Calculated properties

Q: What does RPBE on r2SCAN geometries give for Pt dissolved in AlOs (#221) (rich limits set by the pure elements or spontaneous vacancies, ignoring other compounds) (remark: the same calculation in r2SCAN missed its lab check; this route is in doubt)?
A: The Os-rich equilibrium activation enthalpy of diffusion via V_Os, with its most stable site as the zero of energy is 3.98 eV, the equilibrium activation energy for diffusion by the Al vacancy mechanism, relative to its most stable site (Os-rich limit) is 7.86 eV, the equilibrium activation energy for diffusion by the Os vacancy mechanism, relative to its most stable site (Al-rich limit) is 3.26 eV and the Al-rich equilibrium activation enthalpy of diffusion via V_Al, with its most stable site as the zero of energy is 10.04 eV.